Simulation summary

When the reaction Ge-O-H* + ZnEt2 → Ge-O-ZnEt* + C2H6 (next cycle's ligand exchange; following O-H* + GeCl4 → O-GeCl3* + HCl and then O-GeCl3* + H2O → O-GeCl2(OH)* + HCl and then O-GeCl2(OH)* + H2O → O-GeCl(OH)2* + HCl and then O-GeCl(OH)2* + H2O → O-Ge(OH)3* + HCl; the grafted Ge is bonded to one O of the surface) on (101) face of α-cristobalite (SiO2) bearing 4.9 single silanols (≡Si–OH) per square nanometre (lateral cell size 1.63 nm²) is calculated with HSE06-D3(BJ)//r²SCAN+rVV10 (remark: other bonds change too), the calculated thin-slab band gap including surface states after the reaction and removal of any gaseous product is 5.41 eV, the highest occupied orbital energy E_HOMO of the reacted slab (vacuum level at zero, any gaseous product desorbed) is -7.09 eV and the lowest unoccupied energy level of the product slab with respect to vacuum, without any gaseous by-product is -1.68 eV. We ran HSE06-D3(BJ)//r²SCAN+rVV10 on the etch step (*N)2(*NH)Si(OH) + H2O(g) → (*N)(*NH)Si(OH)2 + *NH (H2O breaking the Si-N back bond (to *N)) on a-Si3N4 with 4.3 NH2/nm² and 4.3 NH/nm² (Si site with initial bond lengths Si-O 1.64 Å and Si-N 1.71, 1.79, 1.86 Å, breaking the 1.86 Å bond, 1.16 nm² cell) (remark: its edge-sharing tetrahedra may be unusually reactive; one patch of a glass that a learned potential made; one site of one small amorphous model; the surface is metastable, as it has a lower form) and found that its calculated bandgap of the thin slab with surface states in the adsorbed-product configuration is 4.52 eV.